Simulation summary

crystal; symmetry; system; functional; theoretical band gap [eV]
Na11BiSn4O16; P2; start: HSE06; GW (G₀W₀@HSE06); 3.09
RuO2F; C2/c; -; HSE06; 0.87
PdGeF6; Fm-3m; -; HSE06; 3.58
BeCN2; Cc; -; HSE06; 4.92
Mg3Co4Ge3; P4/mmm; -; r2SCAN; 0.00
YCo2Cu; R-3m; -; r2SCAN; 0.00
CsTlMnCl6; F-43m; -; HSEsol; 0.69
Zn5MnO5(OH)6F; P3m1; -; HSE06; 1.19